Calculated properties

We ran PBEsol+DMFT on VSe [P6_3/mmc] ((0001) in-plane biaxial strain of -0.8%) (remark: not the ground state) and found that its largest screened d-shell local moment in the paramagnetic phase is 2.944 μ_B and its largest unscreened (instantaneous) d-shell local moment is 3.096 μ_B.

We ran PBEsol+DMFT on AuCrO2 [R-3m] (remark: not the ground state) and found that its largest screened d-shell local moment in the paramagnetic phase is 2.915 μ_B and its largest unscreened (instantaneous) d-shell local moment is 3.056 μ_B.

We ran PBEsol+DMFT on ZnMoN2 [P6_3mc] ((10-10) in-plane biaxial strain of +2%) and found that its largest screened d-shell local moment in the paramagnetic phase is 0.035 μ_B and its largest unscreened (instantaneous) d-shell local moment is 1.661 μ_B.

We ran PBEsol+DMFT on MnP-type PdSi [Pnma] ((100) in-plane biaxial strain of -2.4%) and found that its largest screened d-shell local moment in the paramagnetic phase is 0.007 μ_B, its largest unscreened (instantaneous) d-shell local moment is 0.776 μ_B and its quasi-particle mass in units of the bare band mass is 1.011.

When Pd3O8 [R-3] is calculated with PBEsol+DMFT, the largest screened d-shell local moment in the paramagnetic phase is 0.309 μ_B, the largest unscreened (instantaneous) d-shell local moment is 1.176 μ_B and the quasi-particle mass in units of the bare band mass is 1.628.

When PtNi5 [P-6m2] is calculated with PBEsol+DMFT, the largest screened d-shell local moment in the paramagnetic phase is 0.428 μ_B, the largest unscreened (instantaneous) d-shell local moment is 1.050 μ_B and the quasi-particle mass in units of the bare band mass is 2.437.

When NbSn2 [I4/mcm] is calculated with PBEsol+DMFT, the largest screened d-shell local moment in the paramagnetic phase is 0.157 μ_B, the largest unscreened (instantaneous) d-shell local moment is 1.748 μ_B and the quasi-particle mass in units of the bare band mass is 1.101.

We ran PBEsol+DMFT on VC [Cmcm] and found that its largest screened d-shell local moment in the paramagnetic phase is 0.078 μ_B, its largest unscreened (instantaneous) d-shell local moment is 1.748 μ_B and its quasi-particle mass in units of the bare band mass is 1.169.

We ran PBEsol+DMFT on VCo2Zn [P4/mmm] ([110], [001] shear strain component = +4.5%) and found that its largest screened d-shell local moment in the paramagnetic phase is 0.305 μ_B, its largest unscreened (instantaneous) d-shell local moment is 1.843 μ_B and its quasi-particle mass in units of the bare band mass is 1.520.

We ran PBEsol+DMFT on NbVN2 [Imm2] and found that its largest screened d-shell local moment in the paramagnetic phase is 0.058 μ_B, its largest unscreened (instantaneous) d-shell local moment is 1.666 μ_B and its quasi-particle mass in units of the bare band mass is 1.198.

When MgNb2Ir3 [P4/mmm] is calculated with PBEsol+DMFT, the largest screened d-shell local moment in the paramagnetic phase is 0.131 μ_B, the largest unscreened (instantaneous) d-shell local moment is 1.709 μ_B and the quasi-particle mass in units of the bare band mass is 1.077.

When BaRhAsO6 [P312] is calculated with PBEsol+DMFT, the largest screened d-shell local moment in the paramagnetic phase is 1.278 μ_B and the largest unscreened (instantaneous) d-shell local moment is 1.809 μ_B.

When PdNiTe4 [P2/m] ([001], [010] shear strain component = +6.75%) is calculated with PBEsol+DMFT, the largest screened d-shell local moment in the paramagnetic phase is 0.078 μ_B, the largest unscreened (instantaneous) d-shell local moment is 1.012 μ_B and the quasi-particle mass in units of the bare band mass is 1.093.

When Mn4Fe2GeSi [P-4m2] (at 16 GPa) is calculated with PBEsol+DMFT, the largest screened d-shell local moment in the paramagnetic phase is 2.395 μ_B and the largest unscreened (instantaneous) d-shell local moment is 2.811 μ_B.

We ran PBEsol+DMFT on BaNiO3 [P6_3mc] (+0.8% axial strain in the [1-100] direction) and found that its largest screened d-shell local moment in the paramagnetic phase is 0.046 μ_B and its largest unscreened (instantaneous) d-shell local moment is 1.181 μ_B.

We ran PBEsol+DMFT on FeSi-type MnSi and found that its largest screened d-shell local moment in the paramagnetic phase is 0.803 μ_B, its largest unscreened (instantaneous) d-shell local moment is 2.038 μ_B and its quasi-particle mass in units of the bare band mass is 2.007.

We ran PBEsol+DMFT on LaMoO4 [C2/c] and found that its largest screened d-shell local moment in the paramagnetic phase is 0.816 μ_B, its largest unscreened (instantaneous) d-shell local moment is 1.639 μ_B and its quasi-particle mass in units of the bare band mass is 3.038.

We ran PBEsol+DMFT on CrGe [P2_13] and found that its largest screened d-shell local moment in the paramagnetic phase is 1.291 μ_B, its largest unscreened (instantaneous) d-shell local moment is 2.400 μ_B and its quasi-particle mass in units of the bare band mass is 2.586.

We ran PBEsol+DMFT on wolframite-type NiMoO4 ((010) in-plane biaxial strain of -2%) (remark: not the ground state) and found that its largest screened d-shell local moment in the paramagnetic phase is 1.828 μ_B and its largest unscreened (instantaneous) d-shell local moment is 1.881 μ_B.

When CuFeSe2 [P-4m2] (constrained to the MnFeSe2 lattice) is calculated with PBEsol+DMFT, the largest screened d-shell local moment in the paramagnetic phase is 2.511 μ_B and the largest unscreened (instantaneous) d-shell local moment is 2.770 μ_B.

We ran PBEsol+DMFT on MoTe2 [P-6m2] ((0001) in-plane biaxial strain of +3%) and found that its largest screened d-shell local moment in the paramagnetic phase is 0.048 μ_B and its largest unscreened (instantaneous) d-shell local moment is 1.806 μ_B.

We ran PBEsol+DMFT on Ni5Pb [Cmmm] (constrained to the Ni5Ge lattice) and found that its largest screened d-shell local moment in the paramagnetic phase is 0.155 μ_B, its largest unscreened (instantaneous) d-shell local moment is 0.993 μ_B and its quasi-particle mass in units of the bare band mass is 1.657.

We ran PBEsol+DMFT on MnCuGa [P6_3/mmc] and found that its largest screened d-shell local moment in the paramagnetic phase is 3.031 μ_B and its largest unscreened (instantaneous) d-shell local moment is 3.301 μ_B.

We ran PBEsol+DMFT on NbB2 [Pmmn] and found that its largest screened d-shell local moment in the paramagnetic phase is 0.133 μ_B, its largest unscreened (instantaneous) d-shell local moment is 1.681 μ_B and its quasi-particle mass in units of the bare band mass is 1.084.

When TiSi2S6 [P-31m] is calculated with PBEsol+DMFT, the largest screened d-shell local moment in the paramagnetic phase is 0.027 μ_B, the largest unscreened (instantaneous) d-shell local moment is 1.403 μ_B and the quasi-particle mass in units of the bare band mass is 1.086.

We ran PBEsol+DMFT on CaMo2O4 [Cmcm] and found that its largest screened d-shell local moment in the paramagnetic phase is 0.482 μ_B, its largest unscreened (instantaneous) d-shell local moment is 1.690 μ_B and its quasi-particle mass in units of the bare band mass is 2.158.

We ran PBEsol+DMFT on HfZrPd2 [Pmmm] (constrained to the HfZrAu2 lattice) and found that its largest screened d-shell local moment in the paramagnetic phase is 0.008 μ_B, its largest unscreened (instantaneous) d-shell local moment is 0.785 μ_B and its quasi-particle mass in units of the bare band mass is 1.009.

We ran PBEsol+DMFT on Fe2Co [C2/m] and found that its largest screened d-shell local moment in the paramagnetic phase is 1.979 μ_B and its largest unscreened (instantaneous) d-shell local moment is 2.440 μ_B.

We ran PBEsol+DMFT on LT-TiPtGe (-0.75% axial strain in the [110] direction) and found that its largest screened d-shell local moment in the paramagnetic phase is 0.000 μ_B and its largest unscreened (instantaneous) d-shell local moment is 1.573 μ_B.

We ran PBEsol+DMFT on VNi2Al [Fm-3m] and found that its largest screened d-shell local moment in the paramagnetic phase is 0.482 μ_B, its largest unscreened (instantaneous) d-shell local moment is 1.952 μ_B and its quasi-particle mass in units of the bare band mass is 1.464.

We ran PBEsol+DMFT on HfTiGe2Si2 [C2] and found that its largest screened d-shell local moment in the paramagnetic phase is 0.074 μ_B, its largest unscreened (instantaneous) d-shell local moment is 1.621 μ_B and its quasi-particle mass in units of the bare band mass is 1.064.

When ZrVAg [P4/nmm] (at 2.5 GPa) is calculated with PBEsol+DMFT, the largest screened d-shell local moment in the paramagnetic phase is 0.259 μ_B, the largest unscreened (instantaneous) d-shell local moment is 1.916 μ_B and the quasi-particle mass in units of the bare band mass is 1.177.